{"formula": "La₄Y₄BiSb₃", "sg": "I4mm, no. 107", "xc": "r2SCAN meta-GGA", "volumetric mass density [g/cm^3]": 6.471, "average nearest-neighbor distance ⟨d_NN⟩ [Å]": 3.311, "unit-cell parameter a [Å]": 6.551, "c-axis length [Å]": 17.76, "Bi–neighbour distance averaged over the 9 closest atoms [Å]": 3.356, "Sb–neighbour distance averaged over the 9 closest atoms [Å]": 3.337}
{"formula": "RbCdBiCl6", "sg": "P312", "xc": "HSE06 hybrid DFT", "volumetric mass density [g/cm^3]": 3.332, "average nearest-neighbor distance ⟨d_NN⟩ [Å]": 2.741, "unit-cell parameter a [Å]": 7.021, "c-axis length [Å]": 7.234, "Cl–neighbour distance averaged over the 2 closest atoms [Å]": 2.689}
{"formula": "Hf₃ZrSe₈", "sg": "R3̄m, no. 166", "xc": "r²SCAN+D3(BJ)", "volumetric mass density [g/cm^3]": 6.741, "average nearest-neighbor distance ⟨d_NN⟩ [Å]": 2.665, "unit-cell parameter a [Å]": 7.515, "c-axis length [Å]": 19.01, "Zr–neighbour distance averaged over the 6 closest atoms [Å]": 2.687, "Hf–neighbour distance averaged over the 6 closest atoms [Å]": 2.664}
{"formula": "IrPb", "sg": "Cmcm, no. 63", "xc": "r2SCAN meta-GGA", "volumetric mass density [g/cm^3]": 15.72, "average nearest-neighbor distance ⟨d_NN⟩ [Å]": 2.782, "unit-cell parameter a [Å]": 4.147, "unit-cell edge length b [Å]": 7.187, "c-axis length [Å]": 5.663, "Pb–neighbour distance averaged over the 6 closest atoms [Å]": 2.782}
{"formula": "HfZr₂PdNiCuAl₃", "sg": "Pm, no. 6", "xc": "r2SCAN meta-GGA", "volumetric mass density [g/cm^3]": 7.481, "average nearest-neighbor distance ⟨d_NN⟩ [Å]": 2.591, "unit-cell parameter a [Å]": 6.614, "unit-cell edge length b [Å]": 3.910, "c-axis length [Å]": 6.622, "interaxial angle β in the conventional cell [deg]": 119.6}
{"formula": "ScIn₃Cr₂O₁₂", "sg": "Amm2, no. 38", "xc": "r2SCAN meta-GGA", "volumetric mass density [g/cm^3]": 5.192, "average nearest-neighbor distance ⟨d_NN⟩ [Å]": 1.879, "unit-cell parameter a [Å]": 5.567, "unit-cell edge length b [Å]": 5.546, "c-axis length [Å]": 14.20, "In–neighbour distance averaged over the 6 closest atoms [Å]": 2.188}
{"formula": "Ca₆Sc₂Cu₃Au₅", "sg": "I4mm, no. 107", "xc": "r2SCAN meta-GGA", "volumetric mass density [g/cm^3]": 7.160, "average nearest-neighbor distance ⟨d_NN⟩ [Å]": 2.986, "unit-cell parameter a [Å]": 4.949, "c-axis length [Å]": 28.52, "Au–neighbour distance averaged over the 8 closest atoms [Å]": 3.035, "Cu–neighbour distance averaged over the 8 closest atoms [Å]": 3.042}
{"formula": "Ba3Be3As2PH3", "sg": "R3", "xc": "HSE06 hybrid DFT", "volumetric mass density [g/cm^3]": 4.821, "average nearest-neighbor distance ⟨d_NN⟩ [Å]": 1.939, "unit-cell parameter a [Å]": 7.056, "c-axis length [Å]": 14.93, "P–neighbour distance averaged over the 3 closest atoms [Å]": 2.313, "As–neighbour distance averaged over the 3 closest atoms [Å]": 2.426}
{"formula": "AgPtCu₁₀", "sg": "I4/mmm, no. 139", "xc": "r2SCAN meta-GGA", "volumetric mass density [g/cm^3]": 10.56, "average nearest-neighbor distance ⟨d_NN⟩ [Å]": 2.517, "unit-cell parameter a [Å]": 3.820, "c-axis length [Å]": 20.22, "Ag–neighbour distance averaged over the 12 closest atoms [Å]": 2.676, "Pt–neighbour distance averaged over the 12 closest atoms [Å]": 2.676}
{"formula": "BaNiPdP₄", "sg": "I4̄m2, no. 119", "xc": "r2SCAN meta-GGA", "volumetric mass density [g/cm^3]": 5.412, "average nearest-neighbor distance ⟨d_NN⟩ [Å]": 2.399, "Pd–neighbour distance averaged over the 4 closest atoms [Å]": 2.346, "Ni–neighbour distance averaged over the 4 closest atoms [Å]": 2.240}
{"formula": "In₃GaAsPSb₂", "sg": "Amm2, no. 38", "xc": "r2SCAN meta-GGA", "volumetric mass density [g/cm^3]": 5.372, "average nearest-neighbor distance ⟨d_NN⟩ [Å]": 2.610, "unit-cell parameter a [Å]": 4.349, "unit-cell edge length b [Å]": 8.766, "c-axis length [Å]": 12.38, "As–neighbour distance averaged over the 4 closest atoms [Å]": 2.635}
{"formula": "Sr₄ZnCdGe₄O₂S₁₂", "sg": "P4̄, no. 81", "xc": "HSE06 hybrid DFT", "volumetric mass density [g/cm^3]": 3.587, "average nearest-neighbor distance ⟨d_NN⟩ [Å]": 2.236, "unit-cell parameter a [Å]": 9.575, "c-axis length [Å]": 6.239, "Zn–neighbour distance averaged over the 4 closest atoms [Å]": 2.342, "Cd–neighbour distance averaged over the 4 closest atoms [Å]": 2.505}
{"formula": "Ta4Te5S3", "sg": "Pm", "xc": "rev-vdW-DF2", "volumetric mass density [g/cm^3]": 8.393, "average nearest-neighbor distance ⟨d_NN⟩ [Å]": 2.596, "unit-cell parameter a [Å]": 6.075, "unit-cell edge length b [Å]": 3.546, "c-axis length [Å]": 13.65, "interaxial angle β in the conventional cell [deg]": 101.1}
{"formula": "Pd₂MgAl", "sg": "P4/mmm, no. 123", "xc": "r2SCAN meta-GGA", "volumetric mass density [g/cm^3]": 7.409, "average nearest-neighbor distance ⟨d_NN⟩ [Å]": 2.680, "Al–neighbour distance averaged over the 8 closest atoms [Å]": 2.680, "Mg–neighbour distance averaged over the 8 closest atoms [Å]": 2.680}
{"formula": "Sc₆Te₄S", "sg": "C2/m, no. 12", "xc": "r2SCAN meta-GGA", "volumetric mass density [g/cm^3]": 4.880, "average nearest-neighbor distance ⟨d_NN⟩ [Å]": 2.640, "unit-cell parameter a [Å]": 7.080, "unit-cell edge length b [Å]": 11.99, "c-axis length [Å]": 6.971, "interaxial angle β in the conventional cell [deg]": 110.9}
{"formula": "SnGeTe₃S", "sg": "P1, no. 1", "xc": "GGA-PBEsol", "volumetric mass density [g/cm^3]": 5.316, "average nearest-neighbor distance ⟨d_NN⟩ [Å]": 2.472, "unit-cell parameter a [Å]": 5.624, "unit-cell edge length b [Å]": 6.006, "c-axis length [Å]": 6.716, "S–neighbour distance averaged over the 2 closest atoms [Å]": 2.346}
{"formula": "La₅NO₂Se₄", "sg": "C2/m, no. 12", "xc": "r2SCAN meta-GGA", "volumetric mass density [g/cm^3]": 6.121, "average nearest-neighbor distance ⟨d_NN⟩ [Å]": 2.618, "unit-cell parameter a [Å]": 16.24, "unit-cell edge length b [Å]": 4.163, "c-axis length [Å]": 17.31, "interaxial angle β in the conventional cell [deg]": 101.6}
{"formula": "Sr₃Tl₆As₄P₂", "sg": "P1̄, no. 2", "xc": "r2SCAN meta-GGA", "volumetric mass density [g/cm^3]": 6.952, "average nearest-neighbor distance ⟨d_NN⟩ [Å]": 2.819, "unit-cell parameter a [Å]": 7.494, "unit-cell edge length b [Å]": 7.494, "c-axis length [Å]": 9.426, "As–neighbour distance averaged over the 3 closest atoms [Å]": 2.794}
{"formula": "Ta3NbP4", "sg": "Cm", "xc": "r2SCAN meta-GGA", "volumetric mass density [g/cm^3]": 10.22, "average nearest-neighbor distance ⟨d_NN⟩ [Å]": 2.504, "unit-cell parameter a [Å]": 6.389, "unit-cell edge length b [Å]": 8.677, "c-axis length [Å]": 4.731, "interaxial angle β in the conventional cell [deg]": 109.7}
{"formula": "Ta4CoIr3Ge4", "sg": "R3m", "xc": "r2SCAN meta-GGA", "volumetric mass density [g/cm^3]": 12.64, "average nearest-neighbor distance ⟨d_NN⟩ [Å]": 2.519, "unit-cell parameter a [Å]": 8.485, "c-axis length [Å]": 10.43, "Co–neighbour distance averaged over the 8 closest atoms [Å]": 2.535, "Ir–neighbour distance averaged over the 8 closest atoms [Å]": 2.627}
{"formula": "Sr2LaYO8", "sg": "Cm", "xc": "GGA-PBEsol", "volumetric mass density [g/cm^3]": 4.869, "average nearest-neighbor distance ⟨d_NN⟩ [Å]": 1.971, "unit-cell parameter a [Å]": 14.37, "unit-cell edge length b [Å]": 3.920, "c-axis length [Å]": 6.931, "interaxial angle β in the conventional cell [deg]": 112.0}
{"formula": "HfTi2Fe3Ir2RhGa3", "sg": "Cm", "xc": "r2SCAN meta-GGA", "volumetric mass density [g/cm^3]": 11.59, "average nearest-neighbor distance ⟨d_NN⟩ [Å]": 2.570, "unit-cell parameter a [Å]": 14.09, "unit-cell edge length b [Å]": 4.252, "c-axis length [Å]": 6.019, "interaxial angle β in the conventional cell [deg]": 115.3}
{"formula": "K₄InCl₅", "sg": "I4/m, no. 87", "xc": "HSE06 hybrid DFT", "volumetric mass density [g/cm^3]": 2.304, "average nearest-neighbor distance ⟨d_NN⟩ [Å]": 3.170, "unit-cell parameter a [Å]": 10.08, "c-axis length [Å]": 6.363, "Cl–neighbour distance averaged over the 6 closest atoms [Å]": 3.186}
{"formula": "SnHg₃Mg₄S₆Te₂", "sg": "I4mm, no. 107", "xc": "r2SCAN meta-GGA", "volumetric mass density [g/cm^3]": 5.583, "average nearest-neighbor distance ⟨d_NN⟩ [Å]": 2.630, "unit-cell parameter a [Å]": 5.299, "c-axis length [Å]": 26.80, "Hg–neighbour distance averaged over the 4 closest atoms [Å]": 2.730, "Sn–neighbour distance averaged over the 4 closest atoms [Å]": 2.974}